Calculated properties

r2SCAN run on BC2P (space group I-42d, tetragonal), temperature: 1500, phases: crystal finished: mean atomic volume of the crystalline phase from first-principles MD at 1500 K = 8.30 A^3/atom